First-principles data

tungsten diboride (space group R-3m)
functional: LDA
formation energy: -0.38 eV/atom

TaVO4 (space group F222)
functional: PBEsol
remark: not the ground state
formation energy: -2.59 eV/atom

BiCaBaSbO6 (space group R3)
functional: MACE-MPA-0 (machine-learned potential)
formation energy: -2.18 eV/atom

AsOBr (space group P4/nmm)
functional: r2SCAN
remark: doubtful: it includes the strain energy of another functional's geometry
formation energy: -0.73 eV/atom

ZrKSbO5 (space group C2/c)
functional: SevenNet-l3i5 (machine-learned potential)
formation energy: -2.15 eV/atom

InZnPtZr (space group F-43m)
functional: HSE06
remark: doubtful: it includes the strain energy of another functional's geometry
formation energy: -0.67 eV/atom

HfMg2GeSe6 (space group R3)
functional: r2SCAN
formation energy: -1.00 eV/atom

Fe2CoPt2Ni (space group P4mm)
functional: MS1
remark: doubtful: it includes the strain energy of another functional's geometry
formation energy: -0.21 eV/atom

Ca2CdIn (space group P4/mmm)
functional: rev-vdW-DF2
remark: doubtful: it includes the strain energy of another functional's geometry
formation energy: -0.46 eV/atom

HfMoTiC3 (space group P3m1)
functional: MS-B86bl
formation energy: -0.07 eV/atom

MgAu2Al (space group P4/mmm)
functional: PET-OMat-S (machine-learned potential)
formation energy: -0.49 eV/atom

CuAgV4C2 (space group P-6m2)
functional: PET-MAD-S 1.6 (machine-learned potential)
formation energy: -0.29 eV/atom

Sn2PtTi6 (space group P-62m)
functional: HSE06
formation energy: -0.48 eV/atom

SnCu2STeSe (space group P2_1)
functional: TM
remark: doubtful: it includes the strain energy of another functional's geometry
formation energy: -0.16 eV/atom

Cu3TlS2 (space group C2/m)
functional: LDA
remark: doubtful: it includes the strain energy of another functional's geometry
formation energy: -0.23 eV/atom
experiment: formation enthalpy = -145.8 kJ/mol, or -0.2519 eV/atom (298 K, EMF)

Pb5S2Te3 (space group C2/m)
functional: HSE06
formation energy: -0.49 eV/atom